At the DFT (PBEsol) level, a neutral V_N center (site 3 of 5) in InAl₅N₅P (Cm, No. 8) (36-atom supercell) shows a density of states within about 0.4 eV of the Fermi level of 0.118 states/eV per atom.
According to DFT (r2SCAN), a Cd₃Hg₂STe₄(11-20) slab (R3m, No. 160) (slab thickness = 6.8 Å) has an ionization potential of 5.42 eV.
According to GAM, Ta3S5 (P1) has a computed gap between filled and empty levels of 0.000 eV.
According to HSE12s, a Hf₃N(11-20) slab (R-3c, No. 167) (slab thickness = 11.0 Å) has a work function of 3.28 eV.
At the MACE-MPA-0 (machine-learned potential) level, a neutral V_As center (site 4 of 4) in InAl₅As₆ (R3, No. 146) (24 atoms per supercell, pure elements as reference) shows a formation energy of 2.93 eV.
According to DFT (r2SCAN), an As_Sb center in Hf₃Sb (P1, No. 1) (sublattice concentration 1/8) has a substitution energy of -0.98 eV.
At the optB88-vdW level, a P_As center (4-fold site) in LaIrRhAs₂ (Cmme, No. 67) (sublattice concentration 1/12) shows a density of states within about 0.4 eV of the Fermi level of 0.599 states/eV per atom.
At the DFT (PBEsol) level, NaAg2Cl3 (I4/mmm) shows a lattice constant a of 3.880 Å, a lattice constant c of 16.41 Å, a density of 4.639 g/cm³, a mean distance to the nearest neighbour of 2.715 Å and a mean distance from Na to its 6 nearest neighbours of 2.758 Å.
According to DFT (PBEsol), a V₄InAlC₂(11-20) slab (P-6m2, No. 187) (slab thickness = 4.4 Å) has a work function of 4.23 eV.
At the DFT (r2SCAN) level, Cs₂AgCl₇ (C2/m, No. 12) shows a lattice constant a of 13.05 Å, a lattice constant b of 7.695 Å and a lattice constant c of 7.699 Å.
According to HISS, a Cd₃ZnSe₃Te(010) slab (Cm, No. 8) (slab thickness = 4.3 Å) has a computed smallest direct gap of 3.443 eV.
At the DFT (PBEsol) level, a MgZn₂O₃(100) slab (Pmn2₁, No. 31) (slab thickness = 9.7 Å) shows an ionization potential of 5.65 eV.
At the DFT (PBEsol) level, a W_Hf center in tetragonal HfO₂ (doped with 25% tungsten) shows a net spin moment of the cell of 2 μB and a largest spin moment on one atom of 1.080 μB.
At the DFT-LDA level, a ZrCoGe(001) slab (Pnma, No. 62) (slab thickness = 14.3 Å) shows a work function of 3.70 eV.
According to DFT (r2SCAN), a Mn₂Pd₆Ag(001) slab (C2/m, No. 12) (slab thickness = 7.8 Å) (remark: not the ground state) has a surface energy of 1.87 J/m².
At the DFT (r2SCAN) level, a BaAg₅Zn₂(010) slab (Immm, No. 71) (slab thickness = 7.6 Å) shows a mean distance to the nearest neighbour of 2.696 Å, a distance between the film's outermost nuclei of 6.101 Å and a shortest distance between two atoms of 2.583 Å.